According to rev-vdW-DF2, the reaction SiCl3F(a) → SiCl3(a) + F(a) on δ-Ni2Si(100), Ni termination, b < a < c axis convention (remark: not checked against measurements) has an energy of reaction with all species adsorbed separately of -0.26 eV.
According to optB88-vdW//r2SCAN+rVV10, the reaction [C5H7O2]* + MoCl5 → Cl* + [C5H7O2]MoCl4* at a full inhibitor layer of acetylacetone (enol) (bound by Hacac + OH* → C5H7O2* + H2O; 3.0 per nm²), less one molecule per cell, on hydroxylated monoclinic ZrO2(-111), with 4.5 bridging OH per nm² (1.33 nm² cell) (remark: not checked against measurements; other bonds change too; the reference layer relaxed to a lower form) has a reaction energy before product desorption, relative to the separated reactants of -0.20 eV.
According to rev-vdW-DF2, the decomposition of adsorbed SiHN(C(CH3)(NCH3))(CH3) to adsorbed Me-amd and SiH on Si-terminated IrSi(011) (lattice parameters b < a < c) (Me-amd: N,N'-dimethylacetamidinate) (remark: not checked against measurements) has an energy of reaction with all species adsorbed separately of 0.41 eV.
According to RPBE//rev-vdW-DF2, the reaction MoCl4* → MoCl3* + Cl* on Si-terminated Mo3Si(110) (remark: this method puts whole depositions too far uphill) has an energy of reaction with all species adsorbed separately of -0.43 eV.
According to HSE06-D3(BJ)//r2SCAN+rVV10, the reaction InCl3(g) → InCl2* + Cl* (dissociative adsorption; the two halves go to neighbouring atoms of two dimers in one row) at whichever two nearby dimer atoms give the lowest path (bare Si and bare Si) on clean Si(001)-2x1 (surface supercell of 2.36 nm²) (remark: not checked against measurements; a state with two lone dangling bonds may have a lower, spin-polarized form; other bonds change too; the path was followed in a higher electronic state) has an E(product) − E(separated reactants) of -3.79 eV.
At the rev-vdW-DF2//r2SCAN+rVV10 level, the reaction Hf(NMe2)4 → C8H23HfN4* + H* (by C-H scission; Hf(NMe2)4 = tetrakis(dimethylamido)hafnium) at a full inhibitor layer of benzenethiol (bound by PhSH → C6H5S* + ½ H2; 5.4 per nm²), less one molecule per cell, on bare Cu(111) slab (supercell area of 1.48 nm²) (remark: not checked against measurements; a product has no bond to the surface, and might desorb; a surface atom is drawn up, over an unknown barrier; the inhibitors move aside, over an unknown barrier) shows a reaction energy before product desorption, relative to the separated reactants of 1.80 eV.
At the optB88-vdW//r2SCAN+rVV10 level, the reaction O-H* + HfI4 → O-HfI3* + HI on amorphous MoO3 with 4.1 OH per nm² (a model of molybdenum's native oxide) (1.46 nm² cell) (remark: not checked against measurements; one patch of a glass that a learned potential made) shows a reaction energy before product desorption, relative to the separated reactants of -1.32 eV.
According to rev-vdW-DF2, the reaction cyclo[CH(O)CHCHCHCH]* → cyclo[CCHCH(O)CHCH]* + H* on W(110) (remark: not checked against measurements) has an energy of reaction with all species adsorbed separately of -0.18 eV.